First-principles data

crystal	symmetry	system	theory	remark	relative energy ΔE with respect to the preferred terrace adatom site [eV]
Ir	Fm-3m	silicon impurity atom on the (111) facet, unreconstructed, with the B step (close-packed, with a triangular microfacet), on the vicinal (332) surface with terraces 12.5 Å wide, one Si per 8.1 Å of step, with Si as an adatom on the terrace, in an fcc hollow	GGA-PBEsol	not checked against measurements; on a coarse k-mesh	0.10